Simulation summary

| crystal | symmetry | case | method | remark | result |
|---|---|---|---|---|---|
| MoPt | P4/mmm | (101) face, d_slab = 11.3 Å | r²SCAN | - | surface energy 2.37 J/m² |
| NaAlI4 | I-4 | (100) face, d_slab = 7.1 Å | HSE06 | - | theoretical smallest direct gap 5.136 eV |
| CaRuSn | P4/nmm | (100) face, d_slab = 9.0 Å | HSE06 | - | theoretical band gap 0.00 eV |
| WTiMo2S8 | Pmm2 | neutral Mo interstitial, 24-atom cell, from the pure elements | PET-OMat-S (machine-learned potential) | doubtful: it includes the strain energy of another functional's geometry | formation energy 0.14 eV |